Formula, Case, Functional, Remark, net Bader charge of the reacting W atom at the TS [e], net Bader charge of the reacting S atom at the TS [e], net Bader charge of the reacting Ru atom at the TS [e]
bare W(110), "reaction [S]* + Ru(EtCp)2 → EtCp* + [S]Ru(EtCp)* (Ru(EtCp)2 = bis(ethylcyclopentadienyl)ruthenium) at a full inhibitor layer of butanethiol (bound by BuSH → C4H9* + S* + ½ H2; 2.7 per nm²), 1.48 nm² cell", r²SCAN+rVV10, an unconfirmed saddle, 0.11, -0.93, 0.64